Simulation summary

PBEsol predicts that lutetium incorporated on the strontium sublattice in SrH4N2 (space group Fddd, no. 70) (substituted fraction x = 1/4) (remark: doubtful: it relaxed to a cell whose proportions differ from the given one's by over 8%) has a total spin magnetic moment of the cell of 0.332 Bohr magnetons and a largest atomic spin magnetic moment of 0.006 Bohr magnetons.

HISS predicts that a neutral vacancy on the silicon sublattice (site 4 of 6) in SnSi6 (space group C2/m, no. 12) (42-site supercell) (remark: doubtful) has a total spin magnetic moment of the cell of 0.000 Bohr magnetons.

PBEsol predicts that manganese incorporated on the nickel sublattice in Ba3NiO4 (space group R-3c, no. 167) (substituted fraction x = 1/4) (remark: doubtful: the moment doesn't fit the electron count, so bands are partly filled on this k-mesh) has a total spin magnetic moment of the cell of 10.88 Bohr magnetons and a largest atomic spin magnetic moment of 3.509 Bohr magnetons.

HSE06 gives a neutral vacancy on the cobalt sublattice in Ca3CoRhO6 (space group R-3c, no. 167) (44-site supercell) a total spin magnetic moment of the cell of 15 Bohr magnetons and a largest atomic spin magnetic moment of 3.012 Bohr magnetons.

r2SCAN predicts that calcium incorporated on the tellurium sublattice in TeO3 (space group R-3c, no. 167) (substituted fraction x = 1/8) has a total spin magnetic moment of the cell of 4 Bohr magnetons and a largest atomic spin magnetic moment of 0.452 Bohr magnetons.

r2SCAN gives tin incorporated on the gallium sublattice in Ga2S2Se (space group I41md, no. 109) (substituted fraction x = 1/12) a total spin magnetic moment of the cell of 1 Bohr magnetons and a largest atomic spin magnetic moment of 0.222 Bohr magnetons.

r2SCAN+rVV10 gives a neutral H interstitial in Mn2RuC6N6 (space group P-31m) (30-atom cell) a total spin magnetic moment of the cell of 1 Bohr magnetons and a largest atomic spin magnetic moment of 4.432 Bohr magnetons.

WC predicts that Mg substituting for Cu in Cu3NbS3Se (space group R3m) (1 in 12) has a total spin magnetic moment of the cell of 0.993 Bohr magnetons and a largest atomic spin magnetic moment of 0.271 Bohr magnetons.

HSE06 predicts that N substituting for O in U4Te3O4 (space group I4/mmm) (25% N) has a total spin magnetic moment of the cell of 9 Bohr magnetons and a largest atomic spin magnetic moment of 2.602 Bohr magnetons.

OFR2 gives barium incorporated on the potassium sublattice in Rb2KNbO4 (space group I-42m, no. 121) (substituted fraction x = 1/4) (remark: doubtful: the moment doesn't fit the electron count, so bands are partly filled on this k-mesh) a total spin magnetic moment of the cell of 0.778 Bohr magnetons and a largest atomic spin magnetic moment of 0.032 Bohr magnetons.

r2SCAN predicts that O substituting for Cl in Cs2SeF4Cl2 (space group I4/m) (1 in 8) has a total spin magnetic moment of the cell of 1 Bohr magnetons and a largest atomic spin magnetic moment of 0.318 Bohr magnetons.

BEEF-vdW gives boron incorporated on the silicon sublattice in MgSiO3 post-perovskite (space group Cmcm, no. 63) (substituted fraction x = 1/12) a total spin magnetic moment of the cell of 1 Bohr magnetons and a largest atomic spin magnetic moment of 0.423 Bohr magnetons.

revTPSS predicts that Te substituting for Br in CsBrF6 (space group R-3m) (1 in 4) has a total spin magnetic moment of the cell of 1 Bohr magnetons and a largest atomic spin magnetic moment of 0.220 Bohr magnetons.

N12-SX predicts that Hg substituting for Tl in Cs2TlAs (space group P21/m) (25% Hg) (remark: doubtful: a missing or small moment may come from starting with too little spin, or none) has a total spin magnetic moment of the cell of 0.000 Bohr magnetons and a largest atomic spin magnetic moment of 0.000 Bohr magnetons.

optB86b-vdW+U predicts that nitrogen incorporated on the oxygen sublattice (site 4 of 4) in GdBiO3 (space group Cm, no. 8) (doped with 16.7% nitrogen) has a total spin magnetic moment of the cell of 15 Bohr magnetons and a largest atomic spin magnetic moment of 6.845 Bohr magnetons.

PBEsol+SOC gives a neutral Ac vacancy in AcOCl (space group P4/nmm) (24-atom cell) a total spin magnetic moment of the cell of 2.978 Bohr magnetons, a largest atomic spin magnetic moment of 0.462 Bohr magnetons and a largest absolute orbital contribution to an atom's magnetic moment of 0.018 Bohr magnetons.

optB86b-vdW gives antimony incorporated on the tungsten sublattice in WMo3Se8 (space group P-6m2, no. 187) (substituted fraction x = 1/4) (remark: doubtful: the moment doesn't fit the electron count, so bands are partly filled on this k-mesh) a total spin magnetic moment of the cell of 0.778 Bohr magnetons and a largest atomic spin magnetic moment of 0.147 Bohr magnetons.

PBEsol gives a neutral Na vacancy in Na2ThF6 (space group P321) (27-atom cell) a total spin magnetic moment of the cell of 1 Bohr magnetons and a largest atomic spin magnetic moment of 0.098 Bohr magnetons.

r2SCAN+rVV10 gives neutral hydrogen at an interstitial site in MnNiCl6 (space group P-31m, no. 162) (24-site supercell) a total spin magnetic moment of the cell of 16 Bohr magnetons and a largest atomic spin magnetic moment of 3.660 Bohr magnetons.

PBEsol predicts that palladium incorporated on the lithium sublattice in Li2O (space group Fm-3m, no. 225) (substituted fraction x = 1/32) has a total spin magnetic moment of the cell of 1 Bohr magnetons and a largest atomic spin magnetic moment of 0.565 Bohr magnetons.

LDA predicts that gallium incorporated on the lead sublattice in TiPdPb (space group F-43m, no. 216) (substituted fraction x = 1/8) (remark: doubtful) has a total spin magnetic moment of the cell of 0.000 Bohr magnetons and a largest atomic spin magnetic moment of 0.000 Bohr magnetons.

HISS predicts that manganese incorporated on the copper sublattice (site 1 of 4) in Mg3Cu8In (space group Cm, no. 8) (substituted fraction x = 1/24) (remark: doubtful) has a total spin magnetic moment of the cell of 3.579 Bohr magnetons.

r2SCAN+D3(BJ) predicts that antimony incorporated on the silicon sublattice in Si2SSe3 (space group Cm, no. 8) (doped with 12.5% antimony) (remark: doubtful: the k-mesh, or the interpolation on it, may be too coarse) has a total spin magnetic moment of the cell of 0.333 Bohr magnetons and a largest atomic spin magnetic moment of 0.081 Bohr magnetons.

PBEsol gives lead incorporated on the indium sublattice in InGa2N3 (space group Pmn21, no. 31) (substituted fraction x = 1/4) (remark: doubtful) a total spin magnetic moment of the cell of 0.122 Bohr magnetons and a largest atomic spin magnetic moment of 0.025 Bohr magnetons.